Simulation summary

* amorphous Ga2O3, O atom (bonded to 3 Ga; 3.84 Å from the defect) at interstitial H (charge +1; as a hydroxyl; nearest metals Ga at 2.4 Å, Ga at 2.4 Å, Ga at 2.6 Å, Ga at 2.7 Å and Ga at 3.4 Å): r2SCAN (remark: not checked against measurements; a learned potential made the glass; without the cell's charged background, about 0.2 eV higher per unit of positive charge; with the core hole its sign may differ) initial-state contribution to the O 1s binding energy shift from the average over O atoms in the defect-free film 0.05 eV, O 1s BE shift (initial state only, same atom, defective minus pristine) 0.03 eV
* •Ga≡N3 defect near the interface of SiO₂ on polar-face GaN, 0.7 Å into the GaN from interface 1, the Ga face, (0001), of GaN against SiO2, total charge 0, reaction: among the atoms of Ga-H + H′2, a step that breaks Ga-O, Ga-H and H-H and forms Ga-H and H-H: r2SCAN (remark: one path at one site in one model; the products have a lower arrangement; not checked against measurements) ΔE_rxn 0.62 eV
* RuO₄* → RuO₃* + O* on Ru/Si-terminated CsCl-type RuSi(110) with 4.1 I/nm² preadsorbed, slab cell with a surface area of 0.97 nm²: r²SCAN+rVV10//rev-vdW-DF2 (remark: the same calculation in rev-vdW-DF2 missed its lab check on clean surfaces' barriers; the surface itself rearranges; the layer rearranges into a higher form than its reference, and a lower one may exist; an earlier saddle may be higher) activation energy from the adsorbed reactant 0.26 eV, E_TS relative to the gas-phase reactant -4.16 eV, change in transition-state energy from the clean surface, with both energies relative to the gas 0.38 eV
* reaction Ni(tmeda)Cl* + Al(CH3)3Cl* → Ni(tmeda)(CH3)Cl* + Al(CH3)2Cl* on Ni(111), tmeda: tetramethylethylenediamine: RPBE//rev-vdW-DF2 (remark: this method puts whole depositions too far uphill; a bond is so stretched that an adsorbate may be little more than its pieces; a pose with a barely broken bond is lower) ΔE_r (each adsorbed species calculated separately) 0.63 eV
* cleavage of the Sn-O bond in SnF₃-OSi(OH)₃ (a model cluster for Sn silicate) by aqueous HF, explicit solvation by 3 further H2O, 1 mol dm⁻³ etchant, mechanism in which the metal first coordinates the new ligand: ωB97M-V/SMD//B3LYP-D4 (remark: this method missed its lab check; includes the metal's uptake of water; the metal may hold too few waters; forms with a further bridge, which can be much lower, were left out) electronic energy of the entrance-channel complex relative to the separated-reactant asymptote -175.0 kJ/mol, electronic energy of transition state 1 (tin–fluorine bond formation) referenced to the infinitely separated reactants -133.9 kJ/mol, ΔE_elec(separated reactants → IM1, bond unbroken, new metal-bound group other than H2O) -199.1 kJ/mol, ΔE_elec of the H-transfer transition state TS2 vs. separated reactants -185.3 kJ/mol, IM2 electronic energy vs. isolated reactants (non-water ligand added to metal, target bond unbroken) -189.0 kJ/mol, electronic energy of the tin–oxygen bond cleavage transition state (TS3) referenced to the infinitely separated reactants -148.5 kJ/mol
* a-InGaZnO₄ surface at a coverage of 6.9 OH/nm², band of the torsion of OH bonded to Ga (mixed with the bend of OH bonded to In and Zr; 2 modes per cell) at the reacting site after the step O-ZrCl3* + H2O → O-ZrCl2(OH)* + HCl (earlier: ZrCl4 binds at O-H and loses Cl as HCl), 1.2 nm² per periodic cell: r²SCAN+rVV10 (remark: not checked against measurements; one small patch, and a learned potential made the glass; other bonds also changed, which the equation doesn't show; the product may have lower forms) infrared intensity per cell for polarization perpendicular to the surface 36 km/mol
* O-deficient site (V_O) with added F close to the a-La₂O₃/a-SiO₂ interface, 6.1 Å into the a-La₂O₃ from interface 1: HISS (remark: one site in one model; includes a wider rearrangement of the stack; not checked against measurements) E_b(F) at constant q = +1 (vs. free F atom, E_b > 0 means bound) 7.12 eV, energy required to remove the F atom to a free atom, with the Fermi level at the CBM of amorphous La₂O₃ 5.31 eV
* unsupported 8-cation-layer (101) slab cleaved from ferroelectric o-ZrO₂ (Pca21), c-axis polarization, 1 H₂O added to each side of the slab, in-plane cell area 37 Å²: r²SCAN on r²SCAN+rVV10 geometries (remark: not checked against measurements; it may have no barrier to the lower form; sensitive to the arrangement of H; only metastable) E_vac at the face with positive polarisation charge referenced to E_vac at the face with negative polarisation charge -1.61 eV
* Hf_W substitutional defect in amorphous W₂C, unweighted average over sites: r2SCAN (remark: a learned potential made the glass) electrons lost by Hf according to Bader charge analysis 1.58 e, Bader region volume of the Hf atom 12.2 Å3, Hf magmom 0 μB, nearest-neighbour distance from Hf 2.27 Å
* N₂H₄* → 2 NH₂* step on Ru(0001) bearing an adlayer of 2.9 CH₂CHCH₂/nm², slab cell with a surface area of 1.02 nm²: rev-vdW-DF2 (remark: not checked against measurements) ΔE_r (each adsorbed species calculated separately) -1.97 eV
* clean Au(111), reaction H2 → H* + H* (dissociative adsorption), in-plane supercell area 1.16 nm²: RPBE//r²SCAN+rVV10 (remark: not checked against measurements) precursor-state adsorption energy before reaction (negative = bound) 0.04 eV, reaction energy ΔE, separated reactants → product 0.63 eV
* amorphous In-Ga-Zn oxide (In:Ga:Zn = 1:4:1), O atom (bonded to 1 In and 2 Ga; 3.25 Å from the defect) at an O vacancy (charge +2; the missing O was bonded to 2 In and 1 Ga; nearest metals In at 2.3 Å, Ga at 2.7 Å, In at 2.8 Å, Ga at 3.1 Å and Ga at 3.3 Å): LAK on r²SCAN geometries (remark: such values missed their lab check; a learned potential made the glass) ¹⁷O C_Q 4.85 MHz
* GaAlAs₂ in the P-4m2 structure with 3.12% substitution of Ga by Cd (3.4×10²⁰ cm⁻³), chemically ordered alloy, periodic neutral impurities, r2SCAN lattice of the undoped host, spin-orbit coupling neglected: TASK on r²SCAN geometries (remark: not checked against measurements) Fermi energy below the valence band edge for jellium doping of the pure host to the same hole density 0.126 eV
* zincite (OZn), Zn–S complex (Znᵢ–S_O), most stable geometry for each charge state: DD-r²SCAN (remark: not checked against measurements) lowest principal value of the elastic dipole tensor for q = +2, E_F = E_VBM (positive = expansive) 23.8 eV, intermediate principal value of the elastic dipole tensor (positive = expansive) for charge state +2, Fermi level at the VBM 25.5 eV, elastic dipole tensor, max. principal value (q = +2, E_F at VBM, > 0 for expansion) 26.8 eV
* wurtzite GaN with Ca on 16.7% of the cation sites and Ti on 16.7% of the cation sites, (0001) film at +2% biaxial strain, one quasi-random Ga32Ca8Ti8N48 cell, lowest unconstrained path found for polarization reversal in 48 formula units: HSE06 on r²SCAN+rVV10 geometries computed energy gap (at the transition state) 2.62 eV
* theta-Al₂O₃ (C2/m), F–F complex (F_O–F_O), +1 charge state, spin-1/2, at O sites with 3 and 3 Al neighbors at average distances of 1.83 and 1.79 Å respectively, near-C1 symmetry: PBEsol on HSE06 geometries (remark: this charge is never the stable one) total spin-up minus spin-down population of the Al atoms 0.57 electrons, total spin-up minus spin-down population of the F atoms 0.17 electrons, total spin-up minus spin-down population of the O atoms 0.26 electrons
* P vacancy point defect near the junction of GaAs(001) and In₀.₅Ga₀.₅P lattice-coherent with it in the plane, 0.7 angstroms inside the In₀.₅Ga₀.₅P from interface 1, at a site with 3 Ga and 1 In bonds: r2SCAN (remark: one site in one model; the same calculation in HSE06 missed its lab check) effective correlation energy U (negative for negative-U behavior), charge state +2 -0.31 eV, effective correlation energy U (negative for negative-U behavior), charge state +1 1.03 eV
* HCHO adsorbed on Rh(100): optB88-vdW//rev-vdW-DF2 (remark: the same calculation in rev-vdW-DF2 missed its lab check on binding energies) ΔG_ads (harmonic approximation, 200 °C, 10 Pa) -0.17 eV, ΔG_ads (harmonic approximation, 300 °C, 10 Pa) 0.09 eV, ΔG_ads (harmonic approximation, 400 °C, 10 Pa) 0.35 eV
* B₂Nb (P6/mmm), oxygen trapped by the niobium vacancy, O coordinated by 2 B, vacancy formation energy included, O referenced to O₂ gas and removed Nb to elemental Nb: r2SCAN (remark: not checked against measurements; the real crystal is probably full of vacancies, unlike this ideal one) heat of solution without zero-point correction 1.76 eV, dissolution energy including zero-point vibrational energy 1.82 eV
* a-Nb₂O₅, one H2O molecule, diffusion bottleneck in a single cell, its center 1.68 Å from the closest atom of the guest-free glass, closest contact d(H–O) = 1.69 Å: r²SCAN on r²SCAN+rVV10 geometries (remark: not checked against measurements; a learned potential made the glass; bonds of the glass change; for the intact gas, which may also react with the glass; what the saddle joins is unconfirmed; the barrier is only a lower bound for its path; one of the path's saddles is unconfirmed, so the barrier may be too low; a lower path may be missing) energy barrier for permeation from the gas phase to the highest saddle point on the most favourable path through the glass 0.91 eV
* Al(N(CH3)2)3 adsorbed on Al/Cu-terminated η2-CuAl(001) (axes b < c < a): RPBE//rev-vdW-DF2 (remark: the same calculation in rev-vdW-DF2 missed its lab check) E_ads (negative if bound) -1.33 eV, energy of formation from Al(s), CH₄(g), NH₃(g) and H₂(g) 5.12 eV
* vapor-phase conversion of SiF₄ and GeH₄ into SiHF₃ and GeH₃F by exchange of ligands: ωB97X-D3(BJ) reacting Si-F bond length in reactant 1 1.57 Å, Si-F Mayer BO (reacting bond, reactant 1) 1.20, Hirshfeld charge of Si in the first reactant 0.69 e, reacting Ge-H bond distance in reactant 2 1.53 Å, MBO of the reacting Ge–H bond in reactant 2 0.96, Hirshfeld (stockholder) charge of germanium in the second reactant 0.24 e
* a single Mo adatom on one layer of pseudomorphic Ru on Pt(111): PBEsol (remark: the added element's arrangement is assumed) adatom–surface-atom exchange energy -0.524 eV
* cubic rocksalt (B1) AlN with 25% yttrium substitution on the cation sublattice, relaxed lattice parameters and positions (zero stress), one Al₃₆Y₁₂N₄₈ SQS, no configurational averaging: PBEsol (remark: the same calculation in r2SCAN+rVV10 missed its lab check) energy relative to the wurtzite phase 95.5 meV per formula unit